- KLuS2 in R-3m, #166, ion: K, by: vacancy: the learned potential PET-MAD (on structures that it relaxed and DFT didn't) vacancy-mediated K migration barrier (MLIP) 0.84 eV